Computed values

| crystal | symmetry | case | method | remark | result |
|---|---|---|---|---|---|
| Zn–Ag pair (neutral atoms, isolated) | - | state: lowest found, energy reference: free atoms | scalar-relativistic r2SCAN | not checked against measurements | V(r = 2.2 Å) -0.357 eV; V(r = 2.4 Å) -0.628 eV |
| reactant complex of the gas-phase ligand exchange Rh(acac)(cod) + Al(CH3)3 → Rh(CH3)(cod) + Al(acac)(CH3)2 | - | singlet; acac: acetylacetonate, cod: 1,5-cyclooctadiene | ωB97X-D3(BJ) | - | entropy change from the isolated reactants at 298 K and 1 bar -184.7 J/(mol K); Hirshfeld charge of the first reactant fragment 0.34 e |
| the intermediate in the aqueous cleavage of the Si-C bond of Si(OH)3-CH=CH2 (a cluster model of a low-k film, as made or after a plasma) by HF | - | 3 further explicit waters, etchant at 1 mol/L, associative path; at this point: adduct | B3LYP-D4/C-PCM | - | Si–C(leaving group) distance 1.884 Å; new-bond length d(Si–F) 1.776 Å; angle subtended at the central atom by the added group and the leaving group 90 degrees |
| Ti(OiPr)4 adsorbed on β-Si3N4(0001) with 6.0 OH and 6.0 NH per nm² | - | non-dissociative adsorption, θ = 0.67 nm⁻² | HSE06-D3//r2SCAN+rVV10 | not checked against measurements; the surface is metastable, as it has a lower form | electronic adsorption energy ΔE_ads, exothermic negative -1.38 eV |
| diamond cubic Si | No. 227 | (In_Si + Pt_Si) complex, charge +1, atom: Si with 1 Pt at 2.34 Å and 3 Si at 2.36 to 2.37 Å, 2.3 Å from the defect | r2SCAN ΔSCF | such values missed their lab check; one k-point can split like atoms by about 0.3 eV; the frozen core may make Si's shifts 10 to 20% too large; less sure, as charge may have moved towards the hole | Si 2p binding energy shift with respect to the pristine bulk 0.47 eV; final-state relaxation contribution to the Si 2p BE shift from the perfect-lattice value -0.17 eV |
| vacancy-compensated Al-doped Pca2₁ ZrO2, Al on 6.25% of cation sites and vacancies on 1.56% of O sites | - | (111) film with εxx = εyy = 0% in the film plane, one quasirandom Zr30Al2O63 supercell, monodomain, index 1 for the long axis, index 3 for the polarization direction relative to fluorite | r2SCAN+rVV10 | - | clamped-ion elastic constant C33 437 GPa |
| methylated a-SiO2 (SiOCH model) with 2.8 Si-CH3 and 1.4 OH per nm² | - | bis(ethylcyclopentadienyl)ruthenium adsorbed on a full inhibitor layer of tris(dimethylamino)(methyl)silane (bound by SiMe(NMe2)3 + H* → SiC5H15N2* + C2H7N; 0.7 per nm²), surface cell area 1.45 nm² | optB88-vdW//r2SCAN+rVV10 | not checked against measurements; one patch of a glass that a learned potential made; the slab may have a lower form | molecular ΔE_ads (negative for binding) -0.92 eV |
| bare (0001)-oriented ruthenium surface | - | surface Ru atom (bonded to 9 Ru, and to Cl of the adsorbate; level with the adsorbate-free surface's top heavy atom; one of 4 alike) beside intact adsorbed TaCl5, 0.99 nm⁻² coverage | r2SCAN ΔSCF on r2SCAN+rVV10 geometries | its lab check passed, but had no case like this | EB(Ru 3d5/2) (EF = 0, calibrated to one experimental line) 279.65 eV; ΔBE(Ru 3d5/2) vs. the substrate peak -0.35 eV; Ru 3d5/2 initial-state shift vs. the substrate line -0.29 eV; final-state contribution to the Ru 3d5/2 core-level shift relative to the substrate peak -0.06 eV |